Computed values

Formula; Symmetry; Functional; Remark; Energy of mixing from PbRuO3 and PbTiO3 in the P21/m structure [meV/atom]
Pb₂TiRuO₆; Pm; SevenNet-0+D3(BJ) (machine-learned potential); doubtful: the cell and its end members may not have kept one structure; 3.901